Formula	Space group	System	Theory	Remark	Result
monoclinic zirconium dioxide	No. 14	S-for-O substitution (SO), at the O site with 3 Zr neighbors (average distance 2.09 Å), spin moment 1 μB in the +1 charge state and 0 μB in the 0 charge state	HISS	it has rearranged away from the named sites; one charge is never the lowest (negative U); the host also self-traps holes; such values missed their lab check	vertical optical emission energy, defect to valence band, charge 0 before capture 0.94 eV; vertical optical transition energy for hole ionization at q = +1 3.64 eV
methylated amorphous SiO2 as a model for SiOCH, with 2.8 Si–CH3 nm⁻² and 1.4 OH nm⁻²	-	reaction O-H* + Ru(dmpd)2 → O-Ru(dmpd)* + Hdmpd (Ru(dmpd)2 = bis(2,4-dimethylpentadienyl)ruthenium) at a full inhibitor layer of bis(dimethylamino)dimethylsilane (bound by SiMe2(NMe2)2 + H* → SiC4H12N* + C2H7N; 0.7 per nm²), supercell area 1.45 nm², p_gas = 10 Pa	transition-state theory on ωB97M-V//r2SCAN+rVV10	not checked against measurements; a higher saddle may lie on the way; from a constrained structure, not a true saddle; one patch of a glass that a learned potential made; the slab may have a lower form; the true top may be higher; with estimated vibrations	log10 of net reaction events per site per second at 150 °C, disregarding competing reactions -25.7; log10 of net reaction events per site per second at 250 °C, disregarding competing reactions -20.9; log10 of net reaction events per site per second at 350 °C, disregarding competing reactions -17.7
gaseous Ni(C2Me2)(CO)2	-	name: (2-butyne)dicarbonylnickel	binary-encounter-Bethe (BEB) theory on Hartree-Fock orbitals with an ωB97M-V threshold	not checked against measurements; its ionization threshold is unsure; Hartree-Fock's electronic state may differ from DFT's	total electron-impact ionization cross section Q_ion(8 eV) 0.0312 Å²; total electron-impact ionization cross section Q_ion(10 eV) 0.321 Å²; total electron-impact ionization cross section Q_ion(12 eV) 0.922 Å²; total electron-impact ionization cross section Q_ion(15 eV) 1.93 Å²; total electron-impact ionization cross section Q_ion(20 eV) 4.78 Å²; total electron-impact ionization cross section Q_ion(30 eV) 10.1 Å²
hexagonal SiC (silicon carbide)	No. 186	shear displacement of 1/3[2-1-10] across the (0001) slip plane, 4H polytype, shuffle set	LDA on r2SCAN geometries	not checked against measurements	γ_usf, relaxed parallel as well as perpendicular to the slip plane 3722 mJ/m²
CO2(a) → CO(a) + O(a) on the Ru(0001) surface with a preadsorbed oxygen density of 5.9 atoms/nm²	-	cell cross-section 1.02 nm^2	r2SCAN+rVV10//rev-vdW-DF2	the same calculation in rev-vdW-DF2 missed its lab check on clean surfaces' barriers; the barrier may be too high, as the path starts above the reactants' lowest state; it binds differently on the clean surface	ETS(covered) − ETS(clean), both relative to the gas phase 0.74 eV
a free-standing (001) film of 6 cation layers cut from non-polar orthorhombic (Pbcn) HfO2	-	indexed on a 4.9 × 5.7 × 5.2 Å cell, with 2 H2O taken up on each face per 28 Å² cell	LDA on r2SCAN+rVV10 geometries	not checked against measurements	relative energy ΔE taking the bulk m-phase (P21/c) and isolated H2O at 0 K as zero 6.7 meV per cation; bulk energy difference ΔE, parent phase minus monoclinic (P21/c) phase 184.9 meV per cation
orthorhombic NiSi (nickel monosilicide)	No. 62	P bound to the Ni vacancy, 5 Ni and 3 Si neighbouring P, after migration of one Si from its own sublattice to that of Ni	r²SCAN	-	P vibrational energy ħω (lowest of three modes, frozen host lattice) 33 meV; ħω_2 of P in the frozen host (ω1 ≤ ω2 ≤ ω3) 39 meV; ħω_max of the three P modes (fixed host) 47 meV
regular germanium-germanium bond near the interface of GeO2 on Ge(001)	-	1.1 Å into the Ge from interface 1, total charge 0, reaction: among the atoms of Ge-Ge + NH3, a step that breaks Ge-Ge, Ge-Ge, Ge-N and N-H and forms Ge-H, Ge-N and Ge-H	HSE06	one path at one site in one model; not checked against measurements	energy change from the isolated neutral site and gaseous NH3 to the initial state 0.07 eV; FS energy referenced to the separated reactants, neutral site and gas-phase NH3 2.79 eV
Si3N4(0001) (β phase) covered by NH2 at 6.0 per nm² and NH at 6.0 per nm²	-	etch step (*N)2(*NH)Si(NH2) + HF(g) → (*N)2SiF(NH2)···*NH2 (HF adding across the Si-N back bond (to *NH)), 1.50 nm^2 surface supercell	ωB97M-V//r2SCAN+rVV10 with a CCSD(T) cluster correction	not checked against measurements	binding energy of the reactant on the surface before reaction (negative if bound) -0.63 eV; reaction energy from the separated reactants to the product 0.38 eV
rutile titanium dioxide	-	Ag-for-Ti substitution (AgTi), total spin moment of 1 μB in the -2 charge state and 0 μB in the -3 charge state	r²SCAN	depends on the cell's size; the host also self-traps holes; from an extrapolated curve; such barriers missed their lab check, and real ones can be far lower	height of the crossing point above the initial-state minimum in the configuration coordinate diagram, hole capture at q = -3 0.14 eV
RuAl	Pm-3m	randomly placed Cu atoms on Ru sites, 11.8 per 100 lattice sites, or 24% of the Ru sites	LDA on PBEsol geometries	-	density of states at the Fermi level 0.40 states/(eV atom)
the gas-phase reaction TiCp2(OiPr)2 → TiCp2(OH)(OiPr) + propene	-	-	ωB97M-V//PBE0-D3(BJ)	not checked against measurements	one-step activation enthalpy at 298 K 256.2 kJ mol⁻¹; ΔG‡ (298 K, 1 bar), one step 255 kJ mol⁻¹; ΔG‡ (500 K, 1 bar), one step 254 kJ mol⁻¹; ΔG‡ (700 K, 1 bar), one step 253 kJ mol⁻¹
orthorhombic TiSi (titanium monosilicide)	No. 62	slip along [100] on the (010) plane, cut between planes with d = 1.82 Å, axes chosen so that a > c > b	LDA on r2SCAN geometries	not checked against measurements	unstable stacking-fault energy, relaxed only along the normal 2463 mJ/m²
anatase-phase TiO2 in which germanium replaces 6 of the titanium atoms in 8 formula units	-	single SQS, zero stress, space group C2/m	r2SCAN+rVV10	not checked against measurements	normalised weight w_O at the valence band edge 0.98; titanium character of the conduction-band-edge states 0.74; oxygen character of the conduction-band-edge states 0.16; germanium character of the conduction-band-edge states 0.11
Si in place of one Ta atom 4.2 Å below the Si-terminated TaSi2(10-12) surface	-	-	r2SCAN+rVV10 on rescaled rev-vdW-DF2 geometries	the same calculation in rev-vdW-DF2 missed its lab check on pure metals	substitution energy E_sub (Si on the Ta site, elemental solid reference states) 4.38 eV
aqueous-phase Ge–Si bond scission by OH⁻ in the Ge(OSiH3)3-SiH3 model cluster for SiGe under native oxide	-	associative attack at 1 molar etchant, with 3 more water molecules included explicitly	r2SCAN-D4/SMD//B3LYP-D4	this method missed its lab check; the change with temperature is unreliable; ωB97M-V's barriers for Ge and SiGe are far above those from measured etch rates	base-10 logarithm of the per-bond Eyring rate in s⁻¹ at 80 °C and an etchant concentration of 1 mol L⁻¹ -3.2
non-crystalline InGaZnO4	-	Zn atom (neighbours O at 1.93, 1.99 and 2.09 Å; H at 1.68 Å; nearest metal Ga at 3.09 Å; 1.68 Å from the defect) at interstitial H (charge -1; as H on metal; nearest metals Zn at 1.7 Å, Ga at 1.7 Å, Zn at 2.7 Å, Ga at 3.2 Å and Ga at 3.2 Å)	r²SCAN	such values missed their lab check; a learned potential made the glass; usually not the lowest form at this charge; the sign means little, as η is near 1	⁶⁷Zn NMR quadrupolar coupling parameter C_Q -15.5 MHz; η (EFG) 0.97
outward diffusion of N at the ferromagnetic Co(0001) surface	-	N_sub → N_ads at 2.1 atoms nm⁻², minimum-energy sites, subsurface site taken within the first 2.15 Å	RPBE + harmonic transition-state theory on rescaled rev-vdW-DF2 geometries and vibrations	-	log10 k (k in s⁻¹) at 200 °C 8.8; log10 k (k in s⁻¹) at 300 °C 9.5; log10 k (k in s⁻¹) at 400 °C 10.1
diamond-cubic Ge	Fd-3m	N on Ge's site, at the measured lattice, charge 0, spin 1/2, about C3v symmetry, nucleus: Ge with 4 Ge at 2.44 to 2.49 Å, 2.49 Å from the atom with the most spin, mean of 6 alike	DD-PBE0 on HSE06 geometries	probably depends on the cell's size; sensitive to the k-mesh	Voronoi atomic spin population ρ 0.018 electrons
free pair of neutral carbon and vanadium atoms	-	lowest electronic state identified	scalar-relativistic r2SCAN	-	energy of the HOMO with the atoms 1.4 Å apart -3.78 eV
reaction Ni(Cp)* + O* → Ni* + cyclo[CH(O)CHCHCHCH]* on Ni(111)	-	-	r2SCAN+rVV10//rev-vdW-DF2	this method puts whole depositions too far uphill	ΔE_rxn (species adsorbed separately) 1.24 eV
an adatom of Cl on free-standing monolayer 2H-WS2	-	-	HSE06	-	charge state with the lowest formation energy at midgap EF 0.00 e; upper end of the range of stable charges 1 e; lowest stable charge state -1 e
the gas-phase ion-pair formation e⁻ + GaMe(dmae) → Ga(dmae)⁺ + CH3⁻ + e⁻	-	dmae: 2-dimethylaminoethoxo	r2SCAN-D4//ωB97X-D3(BJ)	not checked against measurements	thermochemical onset at 0 K 8.58 eV
cubic InP (indium phosphide)	No. 216	relaxed (111)[11-2] shear, constant hydrostatic P = 8 GPa, stress and strain measured from the pressurized state	RPBE	-	true shear stress τ at γ = 21% 2.76 GPa; true shear stress τ at γ = 24.5% 2.88 GPa; true shear stress τ at γ = 28% 2.93 GPa; true shear stress τ at γ = 31.5% 2.89 GPa; true shear stress τ at γ = 35% 2.72 GPa
Si (silicon)	No. 227	ordered Ge-for-Si substitution (1 per 16 Si sites), F-43m Si15Ge cell, zero net charge, (111)[11-2] shear deformation with all other strains free to relax	PBEsol	-	true shear stress τ at γ = 21% 6.21 GPa; true shear stress τ at γ = 24.5% 6.47 GPa; true shear stress τ at γ = 28% 6.56 GPa; true shear stress τ at γ = 31.5% 6.45 GPa; true shear stress τ at γ = 35% 6.28 GPa
clean α-Al2O3(0001)	-	etch step CHF3(g) → CF2 (near the surface, with no covalent bond to it) + F (on 1 Al) + H (on 1 O) (CHF3 breaking its C-F bond), 1.37 nm^2 surface supercell	r2SCAN+rVV10	-	interatomic F-C distance in the activated complex (bond cleaved by the reaction) 1.99 Å; lower bound on the magnitude of the transition-state imaginary frequency 355 1/cm
H interstitial in a stack of amorphous HfO2 between two TaN(001) electrodes	-	distance 7.7 Å to the electrode's outermost atomic plane, interface 1, in the a-HfO2 layer, 8.0×10¹³ cm⁻²	LAK	one site in one model; only one void was searched; not checked against measurements	formation energy with EF at the electrode Fermi level, relative to H2 molecules 0.16 eV
amorphous indium-gallium oxide (2:1 In:Ga)	-	O atom (bonded to 4 In and 1 Ga; 3.07 Å from the defect) at an O vacancy (charge 0; the missing O was bonded to 4 In; nearest metals In at 1.9 Å, In at 2.1 Å, In at 2.2 Å, In at 2.6 Å and In at 3.6 Å)	r²SCAN	not checked against measurements; a learned potential made the glass; it may ionize in a larger cell; with the core hole its sign may differ	O 1s binding energy shift in the initial-state approximation, relative to the O mean in the pristine film 0.03 eV; initial-state chemical shift of the O 1s XPS binding energy from the same atom's defect-free value 0.06 eV
non-crystalline Ga2O3	-	O atom (bonded to 3 Ga; 3.34 Å from the defect) at an O vacancy (charge 0; the missing O was bonded to 3 Ga; nearest metals Ga at 1.3 Å, Ga at 1.7 Å, Ga at 2.4 Å, Ga at 3.3 Å and Ga at 3.7 Å)	HSE06 on r2SCAN geometries	such values missed their lab check; a learned potential made the glass	oxygen-17 quadrupolar coupling C_Q 5.84 MHz
polar orthorhombic (Pca21) Hf0.5Zr0.5O2 with Si on 6.25% of the cation sites	-	(111) thin film under 0% biaxial strain, one quasirandom Hf15Zr15Si2O64 supercell	PBEsol	not checked against measurements	calculated bandgap energy (counting any defect levels) 3.95 eV
interstitial N2 molecule in amorphous In-Ga-Zn oxide (In:Ga:Zn = 3:1:2)	-	EF = E_CBM, with respect to N2(g), site bordering a void, geometry at charge 0: N2 molecule, one N with d(N–Zn) = 2.48 Å, the other without metal bonds	HISS	a learned potential made the glass; not checked against measurements; without dispersion; one site in one model; includes a lasting rearrangement of the glass	E^f (q = 0) 1.77 eV
Ta	Im-3m	free-standing 1.16 nm thick (100) film, 7 atomic layers	r²SCAN	not checked against measurements	energy per atom relative to the bulk crystal at 0 K 0.523 eV/atom; (E − E_bulk)/A at 0 K (A the nominal surface area) 2.68 J/m^2